electron-induced ion-pair dissociation of gaseous GeH3 into H⁻ and a weakly bound GeH2⁺ complex | r²SCAN-D4//ωB97X-D3(BJ) (remark: not checked against measurements) | thermochemical threshold at 0 K: 10.83 eV
gas-phase reaction CoCp(CO) + Si(NH2)4 → CoH(NHSi(NH2)3)Cp(CO), second reactant: a molecular model of an amino group; surface modeled: silicon nitride | ωB97X-D3(BJ) | reaction entropy ΔSr (298 K, 1 bar): -186.3 J/(mol K) | ΔZPE_rxn: 0.5 kJ mol⁻¹
Al0.67Sc0.33N in the flat-layer P6_3/mmc-type hexagonal structure (planarity imposed), 16.7% of cation sites occupied by Ga, εxx = εyy = +3% referred to the wurtzite phase's (0001) plane, one SQS realization, Al24Sc16Ga8N48 | r2SCAN (remark: not checked against measurements) | ΔE vs. wurtzite film: 116.7 meV per formula unit
process CFClI2(g) + e⁻ → CFI2(g) + Cl⁺(g) + 2e⁻ | r²SCAN-D4//ωB97X-D3(BJ) | thermochemical threshold at 0 K: 15.97 eV